First-principles data

## GdCrBeB6 (Imm2)
GGA-PBE results
crystal density: 5.83 g/cm³
formation energy ΔEcp relative to the most competing phases: 71 meV/atom
cohesive energy Ec: 5.85 eV atom⁻¹
DOS(EF): 0.31 per eV per atom

## SrPdTeO6 (P312)
r²SCAN+rVV10 results
computed band gap Eg: 2.1 eV

## rhombohedral ZnPdO3 (No. 148)
r²SCAN results
crystal density: 6.89 g/cm³
cohesive energy Ec: 3.76 eV atom⁻¹

## stannite copper manganese tin selenide (No. 121)
r²SCAN results
enthalpy of formation: -0.5 eV atom⁻¹